Computed values

SiMe2(NMe2)2 adsorbed on bare cubic TaN(100), distorted, 0.65 intact molecules per nm²; r2SCAN+rVV10 (remark: partly dissociated, with a bond stretched by over 18%; the thin slab distorts; the surface is metastable, as it has a lower form); Bader charge on the adsorbate (net, positive for electron loss): 0.08 e; work function shift upon adsorption: -0.59 eV
Ni(CH2CHCH2)Cp adsorbed on Ni/Si-terminated NiSi(111) precovered with 13.0 Si per nm², supercell area of 1.16 nm²; rev-vdW-DF2; Bader charge on the adsorbate (net): -1.10 e; adsorbate-induced work function change: -0.34 eV; highest-frequency harmonic mode of the adsorbate: 3113 cm-1